First-principles data

formula	symmetry	case	expt.	method	remark	result
Ag4CuAuNb2Te8	I-4m2	at p = 4.5 GPa	-	v2-sregTM	-	computed smallest direct gap 1.254 eV
SrTaNO2	Ima2	-	SrTaNO2 (I4/mcm): optical gap 2.1 eV (powder, diffuse reflectance onset)	CAM-B3LYP	-	computed band gap 4.48 eV
Pb3WO6	Fm-3m	at p = 1.5 GPa	-	HSE03	-	computed smallest direct gap 1.006 eV
Cd2HgZn2Te5	I-4m2	-	-	DFT-PBEsol	-	elastic constant C13 37.91 GPa; elastic constant C33 59.68 GPa; elastic constant C44 22.59 GPa; Poisson's ratio (Hill average) 0.333; longitudinal speed of sound in a polycrystal 3.282 km/s; transverse speed of sound in a polycrystal 1.644 km/s
Ba2IrAl	R3m	-	-	hybrid DFT (HSE06)	-	density of states within about 0.2 eV of the Fermi level 0.822 states/eV per atom; mean Fermi velocity 2.917 10⁵ m/s; shear modulus (Hill average) 5.01 GPa; Young's modulus (Hill average) 13.85 GPa; elastic constant C11 46.75 GPa; elastic constant C12 29.07 GPa
CoRh4	I4/m	-	-	BLYP	doubtful	volume 14.3 Å³ per atom
EuAgTeF	P4/nmm	-	-	SevenNet-0 (machine-learned potential)	-	elastic constant C44 18.39 GPa; Poisson's ratio (Hill average) 0.354; longitudinal speed of sound in a polycrystal 3.195 km/s; transverse speed of sound in a polycrystal 1.519 km/s; elastic Debye temperature 180.1 K
Zr5TaGe4	P4/m	-	-	GAM	-	volume 18.7 Å³ per atom
La3Au2Ga2	C2/m	-	-	hybrid DFT (HSE06)	-	volume 27.0 Å³ per atom
Y2ScAlN4	C2/m	-1% uniaxial deformation along [010]	-	hybrid DFT (HSE06)	-	computed smallest direct gap 2.314 eV
W2Ta2C3	C2/m	-	-	DFT-PBEsol	-	volume 11.6 Å³ per atom
InGaP2	P3m1	(0001) in-plane biaxial strain of +1.5%	-	vdW-DF-cx	-	hole mass (harmonic mean over directions) 0.164 m_e